We ran HSE on a Cu–Ga defect pair (Cu_i–Ga_Al) in sapphire (alumina) (charge 0, spin 1/2, about C3 symmetry, nucleus: Cu with 1 Ga at 2.10 Å, 6 O at 2.12 to 2.17 Å and 1 Al at 2.28 Å, part of the defect, 2.1 Å from the atom with the most spin) (remark: this charge is never the stable one) and found that its atomic spin population (Voronoi partitioning) is 0.166 electrons, its s-orbital spin population in the atom's PAW sphere is 0.038 electrons, its atomic p spin population ρ_p (PAW sphere) is 0.026 electrons and its d-orbital spin population in the atom's PAW sphere is 0.060 electrons.

When interstitial Rh in baddeleyite-type hafnium oxide (charge +2, spin 1/2, about Ci symmetry, nucleus: Rh with 4 O at 2.00 to 2.01 Å and 2 Hf at 2.57 Å, part of the defect and with the most spin) is calculated with HSE, the atomic spin population (Voronoi partitioning) is 0.815 electrons, the s-orbital spin population in the atom's PAW sphere is 0.023 electrons, the atomic p spin population ρ_p (PAW sphere) is 0.001 electrons and the d-orbital spin population in the atom's PAW sphere is 0.736 electrons.

When F on C's site next to vanadium (V, which isn't a vacancy) on Si's site in 4H-SiC (P63mc) (4H polytype, charge -1, spin 3/2, on the hexagonal site of Si and the quasi-cubic site of C, about Cs symmetry, nucleus: Si with 4 C at 1.84 to 1.91 Å, 3.17 Å from the atom with the most spin, mean of 2 alike) is calculated with DD-PBE0 on HSE06 geometries, the atomic spin population (Voronoi partitioning) is 0.012 electrons.

We ran PBEsol on HSE06 geometries on a N–La defect pair (N_O–La_Hf) in HZO (HfZrO4) (Pc, #7) (polar orthorhombic phase, Hf and Zr in alternate (001) planes, charge +1, spin 1/2, on the O site with 2 Hf and 2 Zr at a mean 2.19 Å, about C1 symmetry, nucleus: La with 7 O at 2.27 to 2.77 Å and 1 N at 2.64 Å, part of the defect, 2.64 Å from the atom with the most spin) (remark: this charge is never the stable one) and found that its atomic spin population (Voronoi partitioning) is 0.005 electrons.

When Al on Si's site next to Se on Si's site in diamond cubic Si (Fd-3m) (charge 0, spin 1/2, about C3v symmetry, nucleus: Si with 4 Si at 2.35 to 2.36 Å, 5.83 Å from the atom with the most spin, mean of 3 alike) is calculated with PBEsol on HSE06 geometries (remark: probably depends on the cell's size), the atomic spin population (Voronoi partitioning) is 0.004 electrons.

We ran PBEsol on HSE06 geometries on Fe on Si's site in zinc-blende SiGe (F-43m) (an ordered alloy, charge 0, spin 2, about C3v symmetry, nucleus: Si with 4 Ge at 2.40 to 2.42 Å, 3.92 Å from the atom with the most spin, mean of 3 alike) (remark: not a gapped ground state in this method) and found that its atomic spin population (Voronoi partitioning) is 0.018 electrons.

We ran PBEsol on HSE06 geometries on a Na–C defect pair (Na_i–C_Si) in α-quartz silica (charge 0, spin 1/2, about C1 symmetry, nucleus: Si with 4 O at 1.60 to 1.65 Å, 2.69 Å from the atom with the most spin) and found that its atomic spin population (Voronoi partitioning) is 0.005 electrons.

When a vacancy–Ga defect pair (V_N–Ga_Al) in wurtzite aluminum nitride (P63mc, #186) (charge +2, spin 1/2, about Cs symmetry, nucleus: Al with 4 N at 1.87 to 1.92 Å, 6.35 Å from the atom with the most spin, mean of 2 alike) is calculated with PBEsol on HSE06 geometries, the atomic spin population (Voronoi partitioning) is 0.003 electrons.

We ran r2SCAN on HSE06 geometries on Cd on In's site next to Cd on In's site in zinc-blende InP (F-43m) (charge -1, spin 1/2, about C2v symmetry, nucleus: P with 4 In at 2.56 to 2.57 Å, 8.34 Å from the atom with the most spin, mean of 2 alike) (remark: probably depends on the cell's size) and found that its atomic spin population (Voronoi partitioning) is 0.027 electrons.

We ran DD-PBE0 on HSE06 geometries on Mo on Ga's site in beta-Ga2O3 (C2/m) (charge 0, spin 3/2, on the Ga site with 6 O at a mean 2.00 Å, about Cs symmetry, nucleus: Mo with 6 O at 2.06 to 2.13 Å, part of the defect and with the most spin) and found that its atomic spin population (Voronoi partitioning) is 2.457 electrons.

When a vacancy–Si defect pair (V_Ga–Si_Ga) in zinc-blende gallium arsenide (charge 0, spin 1, about C1 symmetry, nucleus: As with 3 Ga at 2.43 to 2.46 Å, 3.66 Å from the atom with the most spin) is calculated with HSE (remark: the ground state is unsure), the atomic spin population (Voronoi partitioning) is 0.099 electrons, the s-orbital spin population in the atom's PAW sphere is 0.013 electrons, the atomic p spin population ρ_p (PAW sphere) is 0.046 electrons and the d-orbital spin population in the atom's PAW sphere is 0.001 electrons.

We ran r2SCAN on HSE06 geometries on a Re-for-Si substitution in beta-silicon nitride (P63/m, #176) (charge +1, spin 1, about Cs symmetry, nucleus: Si with 4 N at 1.72 to 1.74 Å, 3.09 Å from the atom with the most spin, mean of 2 alike) and found that its atomic spin population (Voronoi partitioning) is 0.014 electrons.

We ran r2SCAN on HSE06 geometries on a Ti-for-Ga substitution in zinc-blende gallium phosphide (F-43m, #216) (charge -1, spin 1, about Td symmetry, nucleus: P with 3 Ga at 2.33 Å and 1 Ti at 2.45 Å, 2.45 Å from the atom with the most spin, mean of 4 alike) and found that its atomic spin population (Voronoi partitioning) is 0.027 electrons.

We ran DD-PBE0 on HSE06 geometries on a Zr–Hf defect pair (Zr_La–Hf_La) in A-lanthanum oxide (charge +1, spin 1/2, about Cs symmetry, nucleus: La with 7 O at 2.39 to 2.65 Å, 4.0 Å from the atom with the most spin, mean of 2 alike) (remark: this charge is never the stable one) and found that its atomic spin population (Voronoi partitioning) is 0.005 electrons.

When an Y-for-Sn substitution in rutile tin dioxide (charge 0, spin 1/2, about Cs symmetry, nucleus: Y with 6 O at 2.13 to 2.38 Å, part of the defect, 2.38 Å from the atom with the most spin) is calculated with DD-PBE0 on HSE06 geometries, the atomic spin population (Voronoi partitioning) is -0.005 electrons.

When Ru on Ge's site in rutile GeO2 (P42/mnm) (charge +1, spin 3/2, about D2h symmetry, nucleus: Ge with 6 O at 1.87 to 1.95 Å, 3.48 Å from the atom with the most spin, mean of 4 alike) is calculated with HSE, the atomic spin population (Voronoi partitioning) is 0.002 electrons, the atomic p spin population ρ_p (PAW sphere) is 0.001 electrons and the d-orbital spin population in the atom's PAW sphere is 0.001 electrons.

When an Y–Al defect pair (Y_Zr–Al_Si) in zircon-type ZrSiO4 (charge -1, spin 1/2, about Cs symmetry, nucleus: Al with 4 O at 1.70 to 1.80 Å, part of the defect, 1.8 Å from the atom with the most spin) is calculated with r2SCAN on HSE06 geometries, the atomic spin population (Voronoi partitioning) is -0.008 electrons.

We ran r2SCAN on HSE06 geometries on Cu on Y's site in cubic Y2O3 (Ia-3) (charge 0, spin 1, on the Y site with 6 O at a mean 2.28 Å, about S6 symmetry, nucleus: Y with 6 O at 2.25 to 2.32 Å, 3.44 Å from the atom with the most spin, mean of 6 alike) and found that its atomic spin population (Voronoi partitioning) is -0.001 electrons.

We ran DD-PBE0 on HSE06 geometries on an Os-for-Ti substitution in rutile (titanium dioxide) (charge +3, spin 1/2, about D2h symmetry, nucleus: Os with 6 O at 1.84 to 1.88 Å, part of the defect and with the most spin) and found that its atomic spin population (Voronoi partitioning) is 0.647 electrons.